DFT results

Formula & System & Method & Remark & E(adsorbed products) − E(separated reactants) [eV] & Reaction energy from the separated reactants to the separated products [eV] \\
\hline
bare a-HfO2 & reaction [C2H6N]* + Ru(tmm)(CO)3 → [C2H6N]Ru(tmm)(CO)2* + CO (Ru(tmm)(CO)3 = tricarbonyl(trimethylenemethane)ruthenium) at a full inhibitor layer of (dimethylamino)trimethylsilane (bound by SiMe3(NMe2) → SiC3H9* + C2H6N*; 0.8 per nm²), 1.19 nm² supercell & ωB97M-V//r2SCAN+rVV10 & not checked against measurements; one patch of a glass that a learned potential made & 0.14 & 0.55 \\